DFT-PBEsol run on CoPtNi2Ge2 (space group No. 99) finished: D(E) averaged from about 0.4 eV below to about 0.4 eV above EF = 0.815 states/eV per atom
TM run on HfMoSi4 (110) surface (space group No. 123), film 4.5 angstroms in thickness finished: work function = 4.16 eV
DFT-r2SCAN run on Be2Y2SiO7 (space group P-421m), neutral Be-on-Si antisite, 48-atom cell finished: net spin magnetisation per cell = 2 Bohr magnetons, largest atomic spin magnetic moment = 0.275 Bohr magnetons
DFT-PBEsol run on Ta2WMo2Si3 (space group No. 15), neutral W antisite on the Ta site, calculated in a cell of 32 atoms finished: D(E) averaged from about 0.4 eV below to about 0.4 eV above EF = 0.501 states/eV per atom
DFT-r2SCAN run on CaMg3Cu3 (space group No. 176) finished: formation energy from the elements = -0.04 eV per atom
TM run on ScPtSn, (10-10) film, about 8 Å thick finished: work function = 4.70 eV
PBEsol+DMFT run on MnAl (space group No. 221) finished: max. long-lived d moment (PM state) = 2.471 Bohr magnetons, largest instantaneous d-shell magnetic moment = 2.905 Bohr magnetons
DFT-r2SCAN run on YWC2 (space group No. 62), Si at the C position (next to 2 W), 1/16 substitution finished: energy of substitution = 2.38 eV
HSE12s run on WPd4 (10-11) surface (space group No. 166), film 7.1 angstroms in thickness finished: theoretical band gap Eg = 0.00 eV
r2SCAN+SOC run on Si4Ge3Sn (space group No. 5), Sb at the Sn position, 1/6 substitution (remark: doubtful) finished: energy of substitution = 0.43 eV
DFT-r2SCAN run on CrP2 (100) surface (space group No. 12), film 14.1 angstroms in thickness finished: D(E) averaged from about 0.2 eV below to about 0.2 eV above EF = 0.354 states/eV per atom
DFT-PBEsol run on Co5Ni (space group No. 189) finished: V/N = 10.4 A^3/atom